crystal	case	functional	remark	Hf 4f7/2 binding energy (referenced to the vacuum level of the adsorbate-free surface, calibrated to one measured line) [eV]
fluorinated (001) surface of monoclinic HfO2 with a bridging F coverage of 7.6 nm⁻²	surface Hf atom (bonded to 4 O and 2 F, and to O of the adsorbate; 1.1 Å below the adsorbate-free surface's top heavy atom) beside intact adsorbed N2O, coverage 0.95 per nm²	r2SCAN ΔSCF on r2SCAN+rVV10 geometries	its lab check passed, but had no case like this; one of several forms of this termination; the surface is metastable, as it has a lower form; its calibration, in a metal, may not carry over; less sure for a transition metal in a compound	22.76